DFT results

FeCo4PdPt5Cu in Pm
functional: HISS
remark: doubtful: the cell isn't fully relaxed
net magnetic moment μ: 1.23 μB per atom

hexagonal Fe₆SiSnGe in No. 174
functional: WC
net magnetic moment μ: 1.37 μB per atom

orthorhombic VFe₂Pt₆ in No. 69
functional: DFT-r2SCAN
remark: doubtful
net magnetic moment μ: 0.67 μB per atom

trigonal CsCrVCl₆ in No. 149, (112̄0) face, 6.2 Å thick film
functional: DFT-PBEsol
net magnetic moment μ: 0.67 μB per atom

tetragonal TbAg₂Si₂ in No. 139, (100) face, 4.1 Å thick film
functional: PBEsol+SOC
net magnetic moment μ: 1.17 μB per atom

MnCu2Ge in Cmcm
functional: DFT (LDA)
net magnetic moment μ: 0.76 μB per atom
measured: MnCu2Ge (tetragonal): saturation moment per atom 0.71 μB (printed as average moment per Mn atom)

tetragonal MnCoSn₄ in No. 97, (100) face, 9.6 Å thick film
functional: DFT-HSE06
net magnetic moment μ: 0.91 μB per atom

NbMnAs in P-62m, (10-10) surface, 22.3 Å film
functional: DFT-r2SCAN
remark: not the ground state
net magnetic moment μ: 1.14 μB per atom

monoclinic NpSe₃ in No. 11
functional: r²SCAN+D3(BJ)
net magnetic moment μ: 0.75 μB per atom

tetragonal CrGeO₄ in No. 109, (110) face, 8.8 Å thick film
functional: BEEF-vdW
net magnetic moment μ: 0.33 μB per atom

monoclinic NaRuPb₂O₆ in No. 14
functional: DFT (LDA)
net magnetic moment μ: 0.10 μB per atom

MnAl₄, thin (110)-oriented layer, ~9 Å slab cut parallel to the {210} planes of the cubic parent structure
functional: optPBE-vdW
net magnetic moment μ: 0.40 μB per atom

tetragonal MnCo₄ in No. 87, (110) face, 3.9 Å thick film
functional: HSE12
net magnetic moment μ: 2.49 μB per atom

Tb2O3 in P-3m1, (0001) surface, 11.5 Å film
functional: DFT-r2SCAN
net magnetic moment μ: 2.40 μB per atom

double perovskite Sr₂CuOsO₆, (100) face, 8.0 Å thick film
functional: DFT-r2SCAN
net magnetic moment μ: 0.17 μB per atom

Rb2RuCl4Br2 in I4/mmm, (100) surface, 7.1 Å film
functional: DFT-PBEsol
net magnetic moment μ: 0.22 μB per atom

hexagonal Fe₆In₂B in No. 189
functional: HISS
net magnetic moment μ: 1.80 μB per atom

FeCo6NiPd in Cm
functional: DFT-r2SCAN
net magnetic moment μ: 1.66 μB per atom

NaCl-type NpTe, (110) face, 6.5 Å thick film
functional: DFT-PBEsol
net magnetic moment μ: 2.34 μB per atom

hexagonal Sc₂Co₃Al in No. 194, (101̄0) face, 4.3 Å thick film
functional: DFT-r2SCAN
net magnetic moment μ: 0.60 μB per atom

tetragonal YMn₂Ga₄ in No. 139, (101) face, 8.0 Å thick film
functional: DFT-HSE06
net magnetic moment μ: 1.13 μB per atom

tetragonal Fe₃Pt₂ in No. 139
functional: TM
net magnetic moment μ: 1.94 μB per atom

rhombohedral NdAlH₆ in No. 166
functional: PBEsol+SOC
net magnetic moment μ: 0.37 μB per atom

hexagonal Hf₆MnAsP in No. 174
functional: DFT-PBEsol
net magnetic moment μ: 0.13 μB per atom

CoPd2Al3 in P4/mmm, (110) surface, 8.2 Å film
functional: DFT-r2SCAN
net magnetic moment μ: 0.10 μB per atom

trigonal Mg₂VI₆ in No. 162
functional: HSE12
net magnetic moment μ: 0.33 μB per atom

tetragonal Fe₂CoB₂ in No. 127, (101) face, 6.3 Å thick film
functional: BEEF-vdW
net magnetic moment μ: 0.91 μB per atom

monoclinic CoNi₄Cu₅ in No. 12, (100) face, 6.2 Å thick film
functional: DFT-PBEsol
net magnetic moment μ: 0.38 μB per atom

CsVMo₂O₈, thin (101̄0)-oriented layer, thickness of about 15 Å, with substitution of the outermost Mo by W
functional: DFT-HSE06
net magnetic moment μ: 0.17 μB per atom

trigonal SrCoAsO₆ in No. 149
functional: DFT-r2SCAN
net magnetic moment μ: 0.22 μB per atom

tetragonal K₂CuO₂ in No. 139, (100) face, 7.7 Å thick film
functional: DFT-HSE06
net magnetic moment μ: 0.20 μB per atom

cubic TmNiSb in No. 216, (110) face, 6.6 Å thick film
functional: DFT-PBEsol
net magnetic moment μ: 0.57 μB per atom